Calculated properties

1. MgO (Fm-3m), Li on Mg's site next to Li on Mg's site, charge -1, spin 1/2, about C2v symmetry: PBEsol on HSE06 geometries (remark: HSE06, which gave the structure, may spread the hole too far) net spin on all the Li atoms 0.00 electrons, net spin on all the Mg atoms -0.01 electrons, net spin on all the O atoms 1.01 electrons